Computed values

We ran phonons at Γ and the response to a field (r2SCAN+rVV10) on Br1 C1 Mg1 Y1 in P-3m1 (temperature: 300, bands: hse06, carriers: electrons, doping: 19) and found that its static permittivity, as AMSET was given it is 13.3 and its polar phonon's effective energy is 43 meV.

When ordered Fe3Ge0.5Si0.5 in Fm-3m is calculated with DFT (PBEsol), the phonon-limited resistivity at 300 K along the best direction is 27.49 μΩ cm, the mean spin polarisation of a current that phonons alone scatter is 35 %, the size of the mean spin polarisation of a current that phonons alone scatter is 35 % and the largest spin polarisation along any direction of a current that phonons alone scatter is 35 %.

We ran r2SCAN meta-GGA on the Pd-Zn-Al compound Pd2ZnAl in P4/mmm and found that its magnetic moment is 0.00 μB per atom.

When Rb2NaScF6 in Fm-3m is calculated with r2SCAN, of the electrons alone, at long wavelengths, the refractive index is 1.457 and the birefringence is 0.000.